Calculated properties

Crystal, Space group, Case, Functional, Remark, Result
Pd₂Pt₂Al, "C2/m, no. 12", using the Ni₂Pt₂Al cell parameters, PBEsol, -, lowest zone-center optical phonon frequency (negative if imaginary) 129.7 1/cm
Ti₂CSi, "P6₃/mmc, no. 194", (0001) in-plane biaxial strain of +0.5%, PET-MAD-S 1.6 (machine-learned potential), -, lowest zone-center optical phonon frequency (negative if imaginary) 121.2 1/cm
Ti₃S₄Te₂, "P-3m1, no. 164", -, rVV10, -, lowest zone-center optical phonon frequency (negative if imaginary) 21.58 1/cm
FeMg₂, "Cmcm, no. 63", -, SevenNet-0 (machine-learned potential), -, lowest zone-center optical phonon frequency (negative if imaginary) -65.56 1/cm
ScSnSbTe₄, "R3m, no. 160", +2% uniaxial deformation along [0001], r2SCAN+rVV10, -, lowest zone-center optical phonon frequency (negative if imaginary) 32.43 1/cm
TiPd₂In, "Fm-3m, no. 225", -, HSE06, -, lowest zone-center optical phonon frequency (negative if imaginary) 76.45 1/cm
Sr2AlTaO6, I4/m, -, PET-MAD-S 1.6 (machine-learned potential), -, lowest zone-center optical phonon frequency (negative if imaginary) 58.91 1/cm
Ba₂MnTeO₆, "Fm-3m, no. 225", (001) in-plane biaxial strain of +0.75%, MACE-MPA-0 (machine-learned potential), not the ground state, lowest zone-center optical phonon frequency (negative if imaginary) 96.43 1/cm
Cd₂Hg₃Te₅, "R3m, no. 160", (0001) in-plane biaxial strain of -1%, SevenNet-l3i5 (machine-learned potential), -, lowest zone-center optical phonon frequency (negative if imaginary) 16.70 1/cm
TaNbGe, "Fmmm, no. 69", -, HSE06, -, lowest zone-center optical phonon frequency (negative if imaginary) 38.99 1/cm
TiRuIr₆, "P4/mmm, no. 123", -, PBEsol, -, lowest zone-center optical phonon frequency (negative if imaginary) 119.0 1/cm; phonon-limited basal-plane resistivity at 300 K 15.28 micro-ohm cm; 300 K lattice-scattering resistivity along c 14.26 micro-ohm cm; e-ph coupling constant 0.440; mean free path of electrons at 300 K 5.410 nm
Cs₂Cu₂Cl₂IBr, "Amm2, no. 38", +3% uniaxial deformation along [001], r²SCAN, -, lowest zone-center optical phonon frequency (negative if imaginary) 36.09 1/cm
La₄O, "Pm-3m, no. 221", (110) in-plane biaxial strain of -1.6%, HISS, -, lowest zone-center optical phonon frequency (negative if imaginary) 71.65 1/cm
Mg₄ZnSSeTe₃, "Cm, no. 8", -, MACE-MPA-0 (machine-learned potential), -, lowest zone-center optical phonon frequency (negative if imaginary) 48.78 1/cm
Ca2Ga2S5, P-3m1, -, PET-OMAD-S+D3(BJ) (machine-learned potential), -, lowest zone-center optical phonon frequency (negative if imaginary) 45.45 1/cm
AgAl, "P2₁3, no. 198", -, HSE06, -, lowest zone-center optical phonon frequency (negative if imaginary) 57.64 1/cm
KGaO2, P63/mmc, -, MACE-MPA-0 (machine-learned potential), -, lowest zone-center optical phonon frequency (negative if imaginary) 63.03 1/cm
Ga₂AlBAs₄, "R3m, no. 160", -, GFN1-xTB (tight binding), -, lowest zone-center optical phonon frequency (negative if imaginary) 36.80 1/cm
anatase (TiO₂), -, -, GFN1-xTB (tight binding), -, lowest zone-center optical phonon frequency (negative if imaginary) -75.34 1/cm
Y₂S₃, "C2/m, no. 12", using the Sc₂S₃ cell parameters, HSE06, -, lowest zone-center optical phonon frequency (negative if imaginary) 102.6 1/cm
AsO2, Im-3m, -, rVV10, -, lowest zone-center optical phonon frequency (negative if imaginary) 85.47 1/cm
AuGaS2, R-3m, -, LDA, -, lowest zone-center optical phonon frequency (negative if imaginary) 66.94 1/cm
Ag₂ZnGeS₃Se, "Cm, no. 8", -, PET-OMat-S+D3(BJ) (machine-learned potential), -, lowest zone-center optical phonon frequency (negative if imaginary) 41.76 1/cm
PtAg₅, "P-6m2, no. 187", -, EAM (force field), -, lowest zone-center optical phonon frequency (negative if imaginary) 30.51 1/cm